| compound | symmetry | system | theory | remark | result |
|---|---|---|---|---|---|
| ordered GeSe0.75S0.25 | P-1 | Sc_Ge defect, ordered alloy, host site 2i (neighbors: 1 × S, 2 × Se, ⟨d⟩ = 2.53 Å) | HSE06 | less sure for a partly filled d or f shell; this method missed its lab check | (+/0) thermodynamic transition level above the valence band edge 1.24 eV; (+/0) thermodynamic transition level below the conduction band edge 0.22 eV |
| gallium mononitride | - | Ge_Ga–Mn_Ga center, lowest-energy configuration for each charge state | HSE06 | the pair may not be bound; not checked against measurements | (2+/+) thermodynamic transition level above the valence band edge 0.47 eV; pressure coefficient of the (+2/+1) transition level relative to the valence band maximum 5 meV/GPa; linear pressure coefficient of E_CBM − ε(+2/+1) 33 meV/GPa |